First-principles data

1. clean InP(110), recoil ejection of P from the surface, P atom 0.01 Å below the topmost atom, with 3 P-In bonds to the surface, 6.791 eV recoil along the outward surface normal, 1.47 nm² cell, 0 K, single trajectory: r2SCAN molecular dynamics maximum restoring force on the P atom 3.50 eV/Å, vertical distance risen by P at the point of strongest force 1.24 Å, zenith angle of the direction of travel as the ejected P clears the surface 39 deg, parallel kinetic energy E_∥ of P on clearing the surface 0.39 eV, instantaneous kinetic energy of the substrate atoms as the P breaks clear 0.43 eV, maximum displacement magnitude among slab atoms when the P recoil has just cleared the surface 0.49 Å